Computed values

formula, space group, case, method, remark, result
Zr₈Ga₂BC, P422, -, r2SCAN, -, "N(E) within ~0.4 eV of E_F 0.934 states/eV per atom; E_mix (ref. Zr₄GaB and Zr₄GaC, both P4/mcc) 4.150 meV/atom"
WO₃, Pm-3m, "Re dopant on a W site (Re_W), dopant: Re, 11.1%", PBE0, doubtful, net magnetic moment of the simulation cell (spin only) 0.250 μB; largest on-site spin moment 0.074 μB